First-principles data

crystal  space group  theory  result
CaNi5As3  Cmcm  r2SCAN  N_3d(E_F) of Ca in states/(eV·Ca atom) 0.24; N_3d(E_F) of Ni in states/(eV·Ni atom) 0.56; N_4s(E_F) of As in states/(eV·As atom) 0.027; N_4p(E_F) of As in states/(eV·As atom) 0.33
tetragonal ordered Cu3Ge0.5Si0.5  #123  r2SCAN  N_3d(E_F) of Cu in states/(eV·Cu atom) 0.11; N_4s(E_F) of Ge in states/(eV·Ge atom) 0.12; N_4p(E_F) of Ge in states/(eV·Ge atom) 0.48; N_3p(E_F) of Si in states/(eV·Si atom) 0.52
orthorhombic Pd3Cu3Au2  #47  r2SCAN  N_4d(E_F) of Pd in states/(eV·Pd atom) 0.39; N_3d(E_F) of Cu in states/(eV·Cu atom) 0.14; N_5d(E_F) of Au in states/(eV·Au atom) 0.098
rhombohedral ThB2C  #166  r2SCAN  N_6d(E_F) of Th in states/(eV·Th atom) 0.21; N_5f(E_F) of Th in states/(eV·Th atom) 0.19; N_2p(E_F) of B in states/(eV·B atom) 0.071; N_2p(E_F) of C in states/(eV·C atom) 0.084
tetragonal Sr2Ta5O9  #123  r2SCAN  N_4d(E_F) of Sr in states/(eV·Sr atom) 0.023; N_5d(E_F) of Ta in states/(eV·Ta atom) 0.34; N_2p(E_F) of O in states/(eV·O atom) 0.026
Ba2RuRhSi2  P-4m2  r2SCAN+rVV10  N_5d(E_F) of Ba in states/(eV·Ba atom) 0.61; N_4d(E_F) of Ru in states/(eV·Ru atom) 0.46; N_4d(E_F) of Rh in states/(eV·Rh atom) 0.22; N_3p(E_F) of Si in states/(eV·Si atom) 0.26
tetragonal Y5Pd4Zn  #123  r2SCAN  N_4d(E_F) of Y in states/(eV·Y atom) 0.73; N_4d(E_F) of Pd in states/(eV·Pd atom) 0.19; N_3d(E_F) of Zn in states/(eV·Zn atom) 0.015
LaPtAuAl5  Imm2  r2SCAN  N_5d(E_F) of La in states/(eV·La atom) 0.45; N_4f(E_F) of La in states/(eV·La atom) 0.12; N_5d(E_F) of Pt in states/(eV·Pt atom) 0.14; N_5d(E_F) of Au in states/(eV·Au atom) 0.070; N_3p(E_F) of Al in states/(eV·Al atom) 0.22
rhombohedral Ta2Co3Zn2  #166  r2SCAN  N_5d(E_F) of Ta in states/(eV·Ta atom) 0.38; N_3d(E_F) of Co in states/(eV·Co atom) 0.37; N_3d(E_F) of Zn in states/(eV·Zn atom) 0.010
tetragonal Nd2Ni2Cd  #127  r2SCAN  N_5d(E_F) of Nd in states/(eV·Nd atom) 0.81; N_3d(E_F) of Ni in states/(eV·Ni atom) 0.40; N_4d(E_F) of Cd in states/(eV·Cd atom) 0.008
orthorhombic Ca3Pd3Au  #63  r2SCAN  N_3d(E_F) of Ca in states/(eV·Ca atom) 0.26; N_4d(E_F) of Pd in states/(eV·Pd atom) 0.14; N_5d(E_F) of Au in states/(eV·Au atom) 0.079
tetragonal Hf4IrAg  #123  r2SCAN  N_5d(E_F) of Hf in states/(eV·Hf atom) 0.43; N_5d(E_F) of Ir in states/(eV·Ir atom) 0.63; N_4d(E_F) of Ag in states/(eV·Ag atom) 0.050
Th4Sb3N4  Amm2  r2SCAN  N_6d(E_F) of Th in states/(eV·Th atom) 0.042; N_5f(E_F) of Th in states/(eV·Th atom) 0.033; N_5s(E_F) of Sb in states/(eV·Sb atom) 0.012; N_5p(E_F) of Sb in states/(eV·Sb atom) 0.34; N_2p(E_F) of N in states/(eV·N atom) 0.017
tetragonal Ag2MgInTe4  #82  r2SCAN+rVV10  N_4d(E_F) of Ag in states/(eV·Ag atom) 0.36; N_5s(E_F) of In in states/(eV·In atom) 0.011; N_5p(E_F) of In in states/(eV·In atom) 0.056; N_5s(E_F) of Te in states/(eV·Te atom) 0.007; N_5p(E_F) of Te in states/(eV·Te atom) 0.93
hexagonal PtVS2  #194  r2SCAN  N_5d(E_F) of Pt in states/(eV·Pt atom) 0.44; N_3d(E_F) of V in states/(eV·V atom) 0.56; N_3p(E_F) of S in states/(eV·S atom) 0.065
tetragonal PtCrTiO6  #102  r2SCAN  N_5d(E_F) of Pt in states/(eV·Pt atom) 0.022; N_3d(E_F) of Cr in states/(eV·Cr atom) 0.13; N_3d(E_F) of Ti in states/(eV·Ti atom) 0.010; N_2p(E_F) of O in states/(eV·O atom) 0.019
rhombohedral YScO2  #166  r2SCAN  N_4d(E_F) of Y in states/(eV·Y atom) 0.097; N_3d(E_F) of Sc in states/(eV·Sc atom) 0.43; N_2p(E_F) of O in states/(eV·O atom) 0.013
orthorhombic GdPd2Ge  #62  r2SCAN  N_5d(E_F) of Gd in states/(eV·Gd atom) 0.51; N_4f(E_F) of Gd in states/(eV·Gd atom) 0.024; N_4d(E_F) of Pd in states/(eV·Pd atom) 0.18; N_4s(E_F) of Ge in states/(eV·Ge atom) 0.020; N_4p(E_F) of Ge in states/(eV·Ge atom) 0.39
CaMg2Pt2  P4/mbm  r2SCAN  N_3d(E_F) of Ca in states/(eV·Ca atom) 0.43; N_5d(E_F) of Pt in states/(eV·Pt atom) 0.12
Y5Rh6In  Immm  r2SCAN  N_4d(E_F) of Y in states/(eV·Y atom) 0.30; N_4d(E_F) of Rh in states/(eV·Rh atom) 0.34; N_5s(E_F) of In in states/(eV·In atom) 0.048; N_5p(E_F) of In in states/(eV·In atom) 0.30
tetragonal PdPt2Zn4  #139  r2SCAN  N_4d(E_F) of Pd in states/(eV·Pd atom) 0.13; N_5d(E_F) of Pt in states/(eV·Pt atom) 0.18; N_3d(E_F) of Zn in states/(eV·Zn atom) 0.005
Ag2ZnAl  P2/m  r2SCAN  N_4d(E_F) of Ag in states/(eV·Ag atom) 0.043; N_3d(E_F) of Zn in states/(eV·Zn atom) 0.008; N_3p(E_F) of Al in states/(eV·Al atom) 0.34
tetragonal Ba4Sc3O10  #139  r2SCAN  N_5d(E_F) of Ba in states/(eV·Ba atom) 0.065; N_3d(E_F) of Sc in states/(eV·Sc atom) 0.043; N_2p(E_F) of O in states/(eV·O atom) 1.02
orthorhombic Mg3Rh3Ga  #65  r2SCAN  N_4d(E_F) of Rh in states/(eV·Rh atom) 0.31; N_4s(E_F) of Ga in states/(eV·Ga atom) 0.045; N_4p(E_F) of Ga in states/(eV·Ga atom) 0.30
trigonal Ba9Pb3N2  #164  r2SCAN  N_5d(E_F) of Ba in states/(eV·Ba atom) 0.17; N_6s(E_F) of Pb in states/(eV·Pb atom) 0.002; N_6p(E_F) of Pb in states/(eV·Pb atom) 0.13; N_2p(E_F) of N in states/(eV·N atom) 0.13
monoclinic Ho2Pt9Ge3  #15  r2SCAN  N_5d(E_F) of Ho in states/(eV·Ho atom) 0.24; N_5d(E_F) of Pt in states/(eV·Pt atom) 0.27; N_4s(E_F) of Ge in states/(eV·Ge atom) 0.059; N_4p(E_F) of Ge in states/(eV·Ge atom) 0.26
Sc13Hf3  Amm2  r2SCAN  N_3d(E_F) of Sc in states/(eV·Sc atom) 0.68; N_5d(E_F) of Hf in states/(eV·Hf atom) 0.74
orthorhombic La3Ni2Cu2Si4  #71  r2SCAN  N_5d(E_F) of La in states/(eV·La atom) 1.02; N_4f(E_F) of La in states/(eV·La atom) 0.066; N_3d(E_F) of Ni in states/(eV·Ni atom) 0.81; N_3d(E_F) of Cu in states/(eV·Cu atom) 0.12; N_3p(E_F) of Si in states/(eV·Si atom) 0.38
trigonal YPdPt2Si2  #164  r2SCAN  N_4d(E_F) of Y in states/(eV·Y atom) 0.35; N_4d(E_F) of Pd in states/(eV·Pd atom) 0.26; N_5d(E_F) of Pt in states/(eV·Pt atom) 0.23; N_3p(E_F) of Si in states/(eV·Si atom) 0.24
tetragonal RhIr8  #139  r2SCAN  N_4d(E_F) of Rh in states/(eV·Rh atom) 0.75; N_5d(E_F) of Ir in states/(eV·Ir atom) 0.82
orthorhombic YbNiGa  #62  r2SCAN  N_5d(E_F) of Yb in states/(eV·Yb atom) 0.52; N_4f(E_F) of Yb in states/(eV·Yb atom) 1.35; N_3d(E_F) of Ni in states/(eV·Ni atom) 0.56; N_4s(E_F) of Ga in states/(eV·Ga atom) 0.036; N_4p(E_F) of Ga in states/(eV·Ga atom) 0.66
orthorhombic SrPd5As3  #63  r2SCAN  N_4d(E_F) of Sr in states/(eV·Sr atom) 0.24; N_4d(E_F) of Pd in states/(eV·Pd atom) 0.29; N_4s(E_F) of As in states/(eV·As atom) 0.037; N_4p(E_F) of As in states/(eV·As atom) 0.43